Calculated properties

- bixbyite In2O3, substitutional Mg impurity at the In site complexed with a substitutional Ti impurity at the In site, charge +1, spin 1/2, on the In site with 6 O at a mean 2.18 Å and the In site with 6 O at a mean 2.19 Å, about C1 symmetry, nucleus: In with 6 O at 2.15 to 2.32 Å, 3.65 Å from the atom with the most spin: DD-PBE0 on HSE06 geometries (remark: a lower, rearranged state exists) NQCC of ¹¹⁵In 179 MHz, integrated spin magnetization in the atom's Voronoi volume -0.002 electrons